DFT results

## VNb2TaC4 (P4/mmm), Hf substituting for Nb, 1 in 8
OFR2 results
remark: doubtful: it includes the strain energy of another functional's geometry
energy of substitution: -0.85 eV